{"formula": "As1 Ru1 Ta1", "sg": "F-43m", "xc": "DFT-PBEsol", "remark": "doubtful", "ε_s": 31.0}
{"formula": "Ag2 Hf1 Mg1 Te4", "sg": "I-42m", "xc": "DFT-PBEsol", "ε_s": 11.1}